Computed values

| formula | symmetry | method | result |
|---|---|---|---|
| Tl2GeTe3 | Pnma, #62 | r²SCAN | bulk modulus 18 GPa |
| YBi7Mo4O24 | P1, #1 | r²SCAN | computed band gap 2.46 eV |
| CuV2O6 | P-1, #2 | HSE06, on the structure from r2SCAN+U | electronic permittivity 4.53 |
| ScZr6N8 | Fm-3m, #225 | r²SCAN | least plasma energy over polarisations 5.44 eV; ratio of the second-greatest to the greatest of the three principal plasma energies 1; share of sunlight that a flat surface absorbs 47 %; transmittance of daylight through a film 10 nm thick 78 %; plasmonic quality −ε1/ε2 at 633 nm 0.00; reflectance at 633 nm 18 % |